First-principles data

Calculations on the gas-phase dissociative ionization e⁻ + ZnEt(NHMe) → ZnEt + NHMe⁺ (rearranged) + 2 e⁻ with CCSD(T)//ωB97X-D3(BJ) (remark: not checked against measurements) yield a thermodynamic energy threshold E_thr at 0 K of 9.31 eV.

With r²SCAN+rVV10, we obtain for the band of the N-H stretch of hydrogen-bonded NH bonded to three Al (one mode per cell) at the reacting site after the step N-H* + SiMe3(NMe2) → N-SiMe3* + HNMe2 on AlN(10-10), with one NH2 on each top Al and one H on each top N (0.9 nm² cell) (remark: the product may have lower forms) a d_avg of the bonds involved in the stretching mode of 1.033 angstrom, a Cartesian force constant of the bonded pair projected onto the bond axis of 34.6 eV/Å² and a d(H···N) of 2.13 angstrom.

Calculations on Te on Si's site next to a vacancy of Si in diamond cubic Si [Fd-3m] (net spin 1 μB at charge -1 and 0 μB at charge -2) with DFT-HSE06 (remark: it has rearranged away from the named sites) yield a trap level E_t − E_v (−/2−) of 1.07 eV and a trap depth E_c − E_t (−/2−) of 0.06 eV.

Calculations on the surface reaction Al(acac)Cl(ads) → Al(acac)(ads) + Cl(ads) on Al3Sc(111) (Al/Sc-terminated) (acac: acetylacetonate) with r²SCAN+rVV10//rev-vdW-DF2 (remark: the same calculation in rev-vdW-DF2 missed its lab check; an earlier saddle may be higher) yield an activation energy from the adsorbed reactant of 0.45 eV.